crystal & symmetry & system & functional & remark & result \\
\hline
orthorhombic FeRu$_3$Al$_{12}$ & Amm2, no. 38 & -2.25% isotropic strain within the (001) plane & HSE06 & - & theoretical smallest direct gap 1.114 eV \\
cubic FeZn$_{12}$ & Im$\bar{3}$, no. 204 & - & GGA-PBEsol & - & volume 14.1 Å³/atom \\
tetragonal Fe$_2$AuPdNi$_4$ & P4/mmm, no. 123 & - & GGA-PBEsol & - & density 11.16 g/cm³; mean distance to the nearest neighbour 2.555 Å; lattice constant a 3.680 Å; lattice constant c 7.138 Å; mean distance from the Au site to its 12 nearest neighbours 2.588 Å \\
orthorhombic Ni$_5$Ag$_3$ & Cmmm, no. 65 & - & r²SCAN & - & formation energy 0.32 eV/atom \\
NaAlCr2O8 & C2/m & - & HSE06 & - & volume 13.1 Å³/atom \\
monoclinic C$_8$H$_7$SbO$_2$ & P2$_1$, no. 4 & - & r²SCAN+rVV10 & doubtful: it includes the strain energy of another functional's geometry & formation energy -0.08 eV/atom \\
Sr2CaAl7 & P-4m2 & - & r²SCAN & without LO-TO splitting & highest zone-center phonon 347 cm-1 \\
rhombohedral Hg$_2$Mg$_5$S$_4$Se$_3$ & R3m, no. 160 & - & HSE06 & - & density 4.194 g/cm³; mean distance to the nearest neighbour 2.513 Å; lattice constant a 4.147 Å; lattice constant c 70.82 Å; mean distance from the Mg site to its 4 nearest neighbours 2.520 Å \\
orthorhombic NiFeCo$_6$ & Cmmm, no. 65 & - & LDA & - & magnetic moment 1.53 μB/atom \\
InCuTiCl6 & P312 & - & SevenNet-l3i5 (machine-learned potential) & without LO-TO splitting & highest zone-center phonon 287 cm-1 \\
orthorhombic Hg$_3$ZnSe$_4$ & Amm2, no. 38 & - & PET-MAD-S 1.6 (machine-learned potential) & without LO-TO splitting & highest zone-center phonon 188 cm-1 \\
cubic Au$_{12}$Zn$_3$Cu & Im$\bar{3}$m, no. 229 & -1.2% isotropic strain within the (001) plane & r²SCAN & doubtful: the k-mesh, or the interpolation on it, may be too coarse & density of states within about 0.4 eV of the Fermi level 0.306 states/eV per atom \\